DFT results

Crystal, System, Theory, Remark, Isotropic ¹¹⁵In hyperfine coupling [MHz], Principal ¹¹⁵In hyperfine value (smallest in size) [MHz], Principal ¹¹⁵In hyperfine value (middle in size) [MHz], Principal ¹¹⁵In hyperfine value (largest in size) [MHz]
InGaZnO4 with an amorphous structure, "In atom (neighbours O at 2.10, 2.13, 2.16, 2.17 and 2.47 Å; nearest metal Ga at 2.96 Å; 2.15 Å from the defect) with the most spin in its sphere at an O vacancy with one H 2.9 Å away (charge 0; as H on metal; the missing O was bonded to 3 In and 1 Ga; the metals nearest to the vacant site are In at 1.8 Å, In at 2.2 Å, Ga at 2.2 Å, In at 3.4 Å and In at 3.6 Å)", LAK on r2SCAN geometries, not checked against measurements; a learned potential made the glass; it may ionize in a larger cell; the isotropic part lacks core polarization; this form is never the stable one in HSE06, 1823, 1764, 1770, 1934